Simulation summary

Compound	Method	Remark	Result
BiOCl/Sb2Te3 heterobilayer	r²SCAN+rVV10 with HSE06 band edges	-	electron barrier from the lower sheet into the upper -0.213 eV
monoclinic TaAs2(10-1)/tetragonal TiSb2(101)	r²SCAN+rVV10	-	work of separation 1.56 J/m²; shortest distance across 2.52 Å; contact potential 0.611 eV
orthorhombic LaYO3(110)/tetragonal AlInP2(100) [zincblende (110)], fit 2	r²SCAN+rVV10	-	work of separation 1.41 J/m²; shortest distance across 1.75 Å; interface dipole -2.49 eV
tetragonal W5Si3(110)/rhombohedral Al2O3(01-12), fit 2	r²SCAN+rVV10	this method failed a lab check: work of separation	work of separation 1.78 J/m²
cubic ScAl3(111)/cubic BaF2(111)	r²SCAN+rVV10	-	shortest distance across 1.94 Å; interface dipole 2.03 eV
BiTeBr on ZrSeS	r²SCAN+rVV10	-	binding energy 10.8 meV/Å²; spacing 3.39 Å; interface dipole -0.0570 eV
orthorhombic Ag2O3(010)/hexagonal ZnO(11-20) heterointerface	r²SCAN+rVV10 with HSE06 band edges	-	valence offset (film less substrate) -0.171 eV; conduction offset (film less substrate) -0.991 eV
cubic SrS(100)/tetragonal Sr4P2O(001)	r²SCAN+rVV10	-	work of separation 0.498 J/m²; shortest distance across 2.98 Å; interface dipole -0.254 eV
hexagonal NbB2(10-11)/cubic TiC(100)	r²SCAN+rVV10	-	work of separation 2.49 J/m²; shortest distance across 1.59 Å; contact potential -0.194 eV
cubic PbS(110)/cubic CsPbBr3(110) heterointerface, fit 2	r²SCAN+rVV10 with HSE06 band edges	-	valence offset (film less substrate) -0.112 eV; conduction offset (film less substrate) -0.690 eV
Fe(110) on top of SrMoO4(001)	r²SCAN+rVV10	this method failed a lab check: a work of adhesion's change between two substrates	work of separation 1.24 J/m²; work of adhesion (at most twice the metal's surface energy) 1.24 J/m²; contact angle 124 degrees
rhombohedral Bi(01-12)/tetragonal PdS(001)	r²SCAN+rVV10	this method failed a lab check: work of separation	work of separation 1.10 J/m²
orthorhombic P2O5(100)/cubic CdSe(110)	r²SCAN+rVV10	-	work of separation 0.122 J/m²; shortest distance across 2.70 Å; interface dipole -0.241 eV
cubic Al(111)/orthorhombic LaGaO3(110) contact, fit 3	r²SCAN+rVV10 with HSE06 band edges	this method failed a lab check: a barrier's change between two metals on one substrate	electron barrier 1.61 eV; hole barrier 3.90 eV
rhombohedral B13C2(01-12)/cubic ZnS(110) contact	r²SCAN+rVV10 with HSE06 band edges	this method failed a lab check: a barrier's change between two metals on one substrate	electron barrier 2.06 eV; hole barrier 1.35 eV
cubic Pt(110)/hexagonal Nb3S4(10-10)	r²SCAN+rVV10	-	work of separation 2.79 J/m²; shortest distance across 2.24 Å; contact potential 1.84 eV